Simulation summary

Calculations on a single Sn adatom on a free monolayer of MoS2, with one top S in 16 missing (prior to any reaction with the substrate) with DFT (PBEsol) (remark: the same calculation in r2SCAN+rVV10 missed its lab check; the program warned about an electronic state) yield an energy released on adsorbing a free atom from vacuum (positive if exothermic) of 3.60 eV.